compound, space group, method, net magnetic moment μ [μB/atom]
KNa2As, Pmmn, r²SCAN+rVV10, 0.00
KYTe2O6, Pnma, r2SCAN, 0.00